DFT results

When Mn5V4O12 [C2/c] is calculated with r2SCAN+U (remark: the magnetic order is undecided), the largest atomic moment is 4.10 μB, the magnetisation is 0.15 T and the lead of parallel spins over the best other order is -15 meV per magnetic atom.

When the N interstitial (N_i) in orthorhombic La4Pd3Sn [Pmm2, no. 25] is calculated with r2SCAN, the binding energy of one added N atom is 1.90 eV, the volume that one added N atom takes up is 6.9 Å³ and the change of the cell's net moment with one N atom added is 0.00 μB.